When BiBr2F [No. 71] is calculated with r²SCAN+rVV10, the mean Bader charge (Bi) is 1.80 e, the mean Bader charge (Br) is -0.51 e and the mean Bader charge (F) is -0.77 e.
When C14H11N3O5 [No. 2] is calculated with r²SCAN+rVV10, the mean Bader charge (C) is 0.19 e, the mean Bader charge (H) is 0.10 e, the mean Bader charge (O) is -0.65 e and the mean Bader charge (N) is -0.20 e.
When RbBa2N15 [No. 13] is calculated with r²SCAN, the mean Bader charge (Rb) is 0.89 e, the mean Bader charge (Ba) is 1.66 e and the mean Bader charge (N) is -0.28 e.
When Al8Rh2Ca [No. 55] is calculated with r²SCAN, the mean Bader charge (Ca) is 1.31 e, the mean Bader charge (Rh) is -4.73 e and the mean Bader charge (Al) is 1.02 e.
When NiGeTe [No. 14] is calculated with r²SCAN, the mean Bader charge (Ni) is -0.13 e, the mean Bader charge (Ge) is 0.29 e and the mean Bader charge (Te) is -0.16 e.
When CsHg2S2Br [Pmmn] is calculated with r²SCAN+rVV10, the mean Bader charge (Cs) is 0.83 e, the mean Bader charge (Hg) is 0.54 e, the mean Bader charge (S) is -0.57 e and the mean Bader charge (Br) is -0.77 e.
When Np(SO4)2 [C2/m] is calculated with r²SCAN+U, the mean Bader charge (Np) is 2.74 e, the mean Bader charge (S) is 4.08 e and the mean Bader charge (O) is -1.36 e.
When ThTl4Po4 [C2/m] is calculated with r²SCAN+rVV10, the mean Bader charge (Th) is 1.91 e, the mean Bader charge (Tl) is 0.35 e and the mean Bader charge (Po) is -0.83 e.